Cu6InO8Cl in Fm-3m, neutral H interstitial, 32-atom cell, from the pure elements; PBEsol; formation energy E_f: -0.39 eV
Hf3Co2Ga4 in P3, neutral Ga vacancy (9-fold site), 27-atom cell, from the pure elements; r2SCAN+SOC (remark: doubtful: it includes the strain energy of another functional's geometry); formation energy E_f: 1.71 eV
Cu6InSi in Pmm2, neutral Va(In), 32-atom supercell, referenced to the pure elements; GAM (remark: doubtful: it includes the strain energy of another functional's geometry); formation energy E_f: 1.64 eV
Ti3NbGe5Si3 in P2, neutral Nb(Ge) (next to 8 Ge, 2 Nb, 1 Si and 3 Ti), 36-atom supercell, referenced to the pure elements; HSE06 (remark: doubtful: it includes the strain energy of another functional's geometry); formation energy E_f: 1.30 eV